DFT results

compound  system  theory  remark  Ga 1s binding energy shift in the initial-state approximation, relative to the Ga mean in the pristine film [eV]  initial-state Ga 1s core-level binding energy shift relative to the same atom in the defect-free structure [eV]
amorphous InGaO_x (In/Ga = 1/5)  Ga atom (bonded to 5 O; 3.46 Å from the defect) at interstitial H (charge -1; as a hydroxyl; nearest metals Ga at 2.3 Å, Ga at 2.7 Å, Ga at 2.7 Å, Ga at 2.7 Å and In at 2.8 Å)  r2SCAN meta-GGA  not checked against measurements; a learned potential made the glass; metals trap two of the electrons, and in HSE06 such forms are almost never as stable as charge +1; includes a lasting rearrangement of the glass; without the cell's charged background, about 0.2 eV higher per unit of positive charge; with the core hole its sign may differ  -0.12  -0.06
amorphous GaZnO_x (Ga/Zn = 1/1)  Ga atom (bonded to 4 O; 3.41 Å from the defect) at an O vacancy holding two H (charge 0; as two H on metals; the missing O was bonded to 2 Ga and 1 Zn; nearest metals Ga at 1.8 Å, Ga at 1.9 Å, Zn at 2.4 Å, Zn at 2.6 Å and Ga at 3.4 Å)  r2SCAN meta-GGA  not checked against measurements; a learned potential made the glass; includes a lasting rearrangement of the glass; with the core hole its sign may differ  0.58  0.16
Ga₂O₃ with an amorphous structure  Ga atom (bonded to 5 O; 3.27 Å from the defect) at interstitial H (charge -1; as H on metal; nearest metals Ga at 1.5 Å, Ga at 2.4 Å, Ga at 3.1 Å, Ga at 3.2 Å and Ga at 3.3 Å)  r2SCAN meta-GGA  not checked against measurements; a learned potential made the glass; usually not the lowest form at this charge; without the cell's charged background, about 0.2 eV higher per unit of positive charge; with the core hole its sign may differ  -0.14  -0.24